First-principles data

[PET-OMat-S (machine-learned potential)] Ca₂NiPd in Fm3̄m: compression modulus = 53 GPa
[SevenNet-l3i5 (machine-learned potential)] Cs2POF5 in I4mm: compression modulus = 16 GPa
[MACE-MPA-0 (machine-learned potential)] Nb4Ta3Mo2 in P-3m1: compression modulus = 205 GPa
[rVV10] NbW₃S₈ in C2/m: compression modulus = 50 GPa
[DFT-PBEsol] WMnCrAl in F4̄3m: compression modulus = 237 GPa
[GAM] InGa₃PSb₃ in P3m1: compression modulus = 39 GPa
[PET-OMAD-S (machine-learned potential)] B2 MgTl in Pm-3m: compression modulus = 38 GPa
[MACE-MPA-0+D3(BJ) (machine-learned potential)] CdHgZn₂Te₄ in P4̄2m: compression modulus = 46 GPa
[DFT-HSE06] Hf₂TiS₃ in P6̄2c: compression modulus = 158 GPa
[DFT-PBEsol] Ca₃MgAg₂ in P4/mmm: compression modulus = 34 GPa
[DFT-PBEsol] Ba2Ag2Cd2S5 in C2/m: compression modulus = 46 GPa
[DFT-PBEsol] NbNi₂Ga in P4/mmm: compression modulus = 197 GPa
[PET-MAD-S 1.6 (machine-learned potential)] Ag2CuVTe4 in P-42m: compression modulus = 20 GPa
[DFT-r2SCAN] CoSnSi in P2₁/m: compression modulus = 116 GPa
[DFT-HSE06] AgTaWMo in Pmmm: compression modulus = 231 GPa
[SevenNet-0 (machine-learned potential)] BaCaHgSb2 in Cmc21: compression modulus = 30 GPa
[MACE-MPA-0 (machine-learned potential)] V₂InN in R3̄m: compression modulus = 123 GPa
[DFT-PBEsol] AgHg₂InSe₄ in Cm: compression modulus = 46 GPa
[MACE-MPA-0 (machine-learned potential)] LaPt4Zn in Cmmm: compression modulus = 150 GPa
[PET-OMat-S (machine-learned potential)] TaCo₂Ni in P4/mmm: compression modulus = 221 GPa
[PET-OMat-S (machine-learned potential)] Hg2Cd2S3Te in R3m: compression modulus = 45 GPa
[DFT-PBEsol] NbW₃ in P4/mmm: compression modulus = 287 GPa
[MACE-MPA-0+D3(BJ) (machine-learned potential)] La₂YCu₃O₆ in C2/m: compression modulus = 110 GPa
[MACE-MPA-0 (machine-learned potential)] Be₄ZnCdSe₆ in P1: compression modulus = 67 GPa